Computed values

DFT-LDA predicts that a neutral K vacancy in KNaTiO3 (C2/c) (36-atom cell, from the pure elements) (remark: doubtful: it includes the strain energy of another functional's geometry) has a defect formation energy of 4.5 eV.

GGA-PBEsol gives a neutral V(Si) center (site 1 of 4) in GeSi2N4 (Pm) (28-site supercell, all Δμ = 0 relative to the elemental phases) (remark: doubtful: the run may have ended in a false, metastable or unconverged electronic or spin state) a defect formation energy of 11.9 eV.

SevenNet-0 (machine-learned potential) predicts that a neutral Nb(V) center in NbVN2 (Pmma) (32-site supercell, all Δμ = 0 relative to the elemental phases) has a defect formation energy of 0.0 eV.

optB88-vdW gives a neutral In-on-Al antisite in InAlSb2 (P3m1) (36-atom cell, from the pure elements) (remark: doubtful: it includes the strain energy of another functional's geometry) a defect formation energy of 0.4 eV.

r2SCAN meta-GGA gives a neutral Li(i) center in InAlS3 (P6_3/mmc) (30-site supercell, all Δμ = 0 relative to the elemental phases) (remark: doubtful: it includes the strain energy of another functional's geometry) a defect formation energy of -0.1 eV.

PET-MAD-S 1.6 (machine-learned potential) gives a neutral Ag vacancy (4-fold site) in LiAg3O2 (Ibam) (24-atom cell, from the pure elements) a defect formation energy of 1.0 eV.

PBE+D3(BJ) predicts that a neutral Li(N) center in beta-Li3N (in the lithium-rich limit, using a cell of 24 atoms) (remark: doubtful: it includes the strain energy of another functional's geometry) has a defect formation energy of 4.7 eV.

r2SCAN meta-GGA predicts that a neutral Si(i) center in Zr6Co4GeSi5 (Cm) (48-site supercell, all Δμ = 0 relative to the elemental phases) has a defect formation energy of 1.3 eV.

GGA-PBE gives a neutral In interstitial in zinc-blende InAs (F-43m) (32-atom cell, In-rich) (remark: doubtful: it includes the strain energy of another functional's geometry) a defect formation energy of 3.0 eV.

GGA-PBEsol gives a neutral V(As) center in Ga6P5As (P3m1) (48-site supercell, all Δμ = 0 relative to the elemental phases) a defect formation energy of 2.9 eV.

r2SCAN+D3(BJ) gives a neutral V(S) center in Ga4Se3S (P3m1) (32-site supercell, all Δμ = 0 relative to the elemental phases) a defect formation energy of 3.7 eV.

DFT-LDA gives a neutral V(N) center (next to 4 Hf and 2 Zr) in Hf3ZrN4 (Pm-3m) (32-site supercell, all Δμ = 0 relative to the elemental phases) (remark: doubtful: it includes the strain energy of another functional's geometry) a defect formation energy of 4.1 eV.